{"formula": "SrCaNI", "sg": "R-3m, no. 166", "xc": "PET-OMat-S+D3(BJ) (machine-learned potential)", "ΔEf [eV per atom]": -1.39}
{"formula": "Zr6SiGe5", "sg": "C2", "xc": "DFT (r2SCAN)", "ΔEf [eV per atom]": -0.88}
{"formula": "AsP5", "sg": "Cm, no. 8", "xc": "rev-vdW-DF2", "ΔEf [eV per atom]": 0.03}
{"formula": "ordered TlBr0.8I0.2", "sg": "I4/mmm, no. 139", "xc": "PET-MAD-S 1.6 (machine-learned potential)", "ΔEf [eV per atom]": -1.04}
{"formula": "HMnCl3", "sg": "P-1, no. 2", "case": "sheet, 1L nanosheet", "xc": "DFT (LDA)", "remark": "not the ground state; doubtful: it includes the strain energy of another functional's geometry", "ΔEf [eV per atom]": -0.92}
{"formula": "Mg2IrAl3", "sg": "P63/mmc, no. 194", "xc": "MS-PBEl", "remark": "doubtful: it includes the strain energy of another functional's geometry", "ΔEf [eV per atom]": -0.43}
{"formula": "Au3GaSn", "sg": "P21/m", "xc": "DFT (PBEsol)", "ΔEf [eV per atom]": -0.14}
{"formula": "Ba2Al", "sg": "C2/m, no. 12", "xc": "MS-B86bl", "remark": "doubtful: it includes the strain energy of another functional's geometry", "ΔEf [eV per atom]": -0.11}
{"formula": "RuPt5Ag4Cu4", "sg": "P1", "xc": "SevenNet-l3i5 (machine-learned potential)", "ΔEf [eV per atom]": 0.02}
{"formula": "Ba2CdSb2", "sg": "Cmc21", "xc": "r²SCAN+SOC", "remark": "doubtful: it includes the strain energy of another functional's geometry", "ΔEf [eV per atom]": -1.09}
{"formula": "Cs2ZnCl2F3", "sg": "Cmmm, no. 65", "xc": "DFT (PBEsol)", "ΔEf [eV per atom]": -1.99}
{"formula": "HfZr3Ir4Ni4", "sg": "Cm", "xc": "r²SCAN+rVV10", "ΔEf [eV per atom]": -0.66}